Computed values

crystal & system & functional & remark & result \\
\hline
Pt on Ta's site in amorphous Ta50Si20N30 & mean over sites & PBEsol on r²SCAN geometries & not checked against measurements; a learned potential made the glass; sites were chosen for an easy hop of the host's atom & barrier to jump into a neighbouring Ta vacancy 0.76 eV \\
Ta-site Ru in amorphous TaN & site-averaged & PBEsol on r²SCAN geometries & not checked against measurements; a learned potential made the glass; some hops don't start from their lowest state; sites were chosen for an easy hop of the host's atom & barrier to jump into a neighbouring Ta vacancy 0.59 eV \\
Si on Ta's site in amorphous Ta2N & mean over sites & PBEsol on r²SCAN geometries & not checked against measurements; a learned potential made the glass; some hops don't start from their lowest state; sites were chosen for an easy hop of the host's atom & barrier to jump into a neighbouring Ta vacancy 0.27 eV \\
Ta-site Rh in amorphous Ta$_{50}$N$_{32}$O$_{18}$ & site-averaged & PBEsol on r²SCAN geometries & not checked against measurements; a learned potential made the glass; some hops end in hardly any well; sites were chosen for an easy hop of the host's atom & barrier to jump into a neighbouring Ta vacancy 2.03 eV \\
Ta-site Au in amorphous TaC & site-averaged & r2SCAN & not checked against measurements; a learned potential made the glass; some hops end in hardly any well; other atoms move most in some hops; some hops don't start from their lowest state; sites were chosen for an easy hop of the host's atom & barrier to jump into a neighbouring Ta vacancy 0.35 eV \\
Ta-site Ir in amorphous Ta$_{36}$Si$_{14}$N$_{50}$ & site-averaged & PBEsol on r²SCAN geometries & not checked against measurements; a learned potential made the glass; some hops end in hardly any well; only 1 site gave a value; sites were chosen for an easy hop of the host's atom & barrier to jump into a neighbouring Ta vacancy 1.81 eV \\
Ta-site Cu in amorphous Ta$_4$N$_5$ & site-averaged & PBEsol on r²SCAN geometries & not checked against measurements; a learned potential made the glass; only 1 site gave a value; sites were chosen for an easy hop of the host's atom & barrier to jump into a neighbouring Ta vacancy 0.39 eV \\
Ta-site Li in amorphous Ta$_2$N & site-averaged & PBEsol on r²SCAN geometries & not checked against measurements; a learned potential made the glass; only 2 sites gave a value; sites were chosen for an easy hop of the host's atom & barrier to jump into a neighbouring Ta vacancy 0.33 eV; ΔQ relative to Ta self-diffusion (ΔE$_m$ − E$_b$, vacancy mechanism, E$_b$ > 0 for attraction) -0.60 eV \\
Ta-site P in amorphous Ta$_4$N$_5$ & site-averaged & RPBE on r²SCAN geometries & not checked against measurements; a learned potential made the glass; sites were chosen for an easy hop of the host's atom & barrier to jump into a neighbouring Ta vacancy 1.08 eV \\
Na on Ta's site in amorphous Ru50Ta50 & mean over sites & r2SCAN & not checked against measurements; a learned potential made the glass; only 1 site gave a value; sites were chosen for an easy hop of the host's atom & barrier to jump into a neighbouring Ta vacancy 0.23 eV \\